Q: What does DFT-PBEsol give for orthorhombic Mg2ZnO3 (space group Cmcm)?
A: The calculated band gap is 2.23 eV.

Task: estimate the hybrid DFT (HSE06) result for Na2ThPbSeS3 (space group Pm).
Answer: formation energy -1.47 eV/atom

Task: estimate the r2SCAN+D3(BJ) result for monoclinic GaBrI2 (space group C2/m) (at p = 4.5 GPa).
Answer: lowest optical phonon at the zone centre (negative if imaginary) 32.19 cm⁻¹

Task: estimate the hybrid DFT (HSE06) result for monoclinic Mg2Zn2SnSiO8 (space group C2/m) (remark: doubtful).
Answer: hole mass (harmonic mean over directions) 1.480 m_e

Task: estimate the DFT-PBEsol result for Sr3OS2 (space group P-3m1).
Answer: volume 23.0 Å³/atom

Q: What does DFT-PBEsol give for rhombohedral SrPbTe2 (space group R-3m)?
A: The volume is 35.0 Å³/atom.

Q: What does DFT (r2SCAN) give for monoclinic In2ZnGeN4 (space group Pm) (constrained to the In2ZnSnN4 lattice) (remark: doubtful: the gap is so narrow that the bands may be crossed or inverted)?
A: The calculated smallest direct gap is 0.023 eV.

Task: estimate the DFT-PBEsol result for tetragonal Ti3PtZn2 (space group P4mm).
Answer: density 8.547 g/cm³, mean distance to the nearest neighbour 2.677 Å, lattice constant a 3.210 Å, lattice constant c 8.853 Å and mean distance from the Pt site to its 14 nearest neighbours 2.849 Å

Q: What does vdW-DF2 give for Na3Sr3AsSb2 (space group P-62m) (at 3 GPa)?
A: The lowest optical phonon at the zone centre (negative if imaginary) is 89.45 cm⁻¹.

Task: estimate the r2SCAN0 result for SrMg2N2 (space group P-3m1).
Answer: calculated smallest direct gap 4.074 eV

Task: estimate the DFT (r2SCAN) result for cubic FeCu4In (space group F-43m) (remark: not the ground state).
Answer: formation energy 0.14 eV/atom

Task: estimate the DFT (r2SCAN) result for orthorhombic LaYCu2Al6 (space group Amm2) (remark: without LO-TO splitting).
Answer: highest zone-center phonon frequency 362 cm-1

Task: estimate the DFT (r2SCAN) result for rhombohedral BaCuZnAl (space group R3m).
Answer: lattice constant a 4.346 Å, lattice constant c 17.61 Å, density 5.071 g/cm³ and mean distance to the nearest neighbour 2.711 Å

Task: estimate the DFT-PBEsol result for trigonal GeSi2 (space group P-3m1) (at p = 0.5 GPa).
Answer: lowest optical phonon at the zone centre (negative if imaginary) 73.31 cm⁻¹, mean lattice thermal conductivity at 300 K 66.26 W/(m K), lattice thermal conductivity across the c axis at 300 K 71.89 W/(m K), lattice thermal conductivity along the c axis at 300 K 55.01 W/(m K) and mean lattice thermal conductivity at 300 K with a single isotope of each element 75.49 W/(m K)

Task: estimate the MS0 result for rhombohedral Ca2LaTaO6 (space group R-3).
Answer: mean electron effective mass 0.83 m_e

Task: estimate the HISS result for orthorhombic CdZnTe2 (space group Pmm2).
Answer: volume 31.5 Å³/atom

Q: What does PBEsol+D3 give for tetragonal Zn5In2S8 (space group I-4m2) (remark: doubtful: it includes the strain energy of another functional's geometry)?
A: The formation energy is -0.75 eV/atom.

Task: estimate the DFT (r2SCAN) result for orthorhombic Si4GeSn3 (space group Cmm2) (+4.5% biaxial strain parallel to (001)).
Answer: lowest optical phonon at the zone centre (negative if imaginary) 66.40 cm⁻¹

Task: estimate the PET-OMat-S (machine-learned potential) result for MgCu2PbTe4 (space group I-42m).
Answer: formation energy -0.27 eV/atom

Task: estimate the DFT (r2SCAN) result for orthorhombic Cs2Ag2TiSe4 (space group C222).
Answer: static dielectric constant 8.8

Q: What does DFT-PBEsol give for Zr4ZnSn (space group I422)?
A: The bulk modulus is 111 GPa.

Task: estimate the PBEsol+DMFT result for WMoSe3Te (space group P3m1).
Answer: calculated band gap 0.83 eV

Q: What does DFT-PBEsol give for K3Sc3Se2STe3 (space group Cm)?
A: The volume is 27.6 Å³/atom.

Task: estimate the HISS result for monoclinic Cu2CoCrO4 (space group C2/m) (+2.4% equibiaxial strain in (001), other strain components zero).
Answer: largest spin moment on one atom 2.627 μB, energy relative to the unstrained cell 13.85 meV/atom and mean in-plane stress, positive in tension 8.615 GPa